Calculated properties

We ran r2SCAN with HSE06 band edges on O vacancy in BaSi4O9 in P321 (site 6g at 0.11 0.79 0.33, in the growth that favours it most) and found that its formation energy for E_F in the middle of the band gap is 1.02 eV.
We ran r2SCAN with HSE06 band edges on K on Ba's site in Ba2ZrTiO6 in Fm-3m (in the growth that favours it most) and found that its formation energy for E_F in the middle of the band gap is -0.07 eV.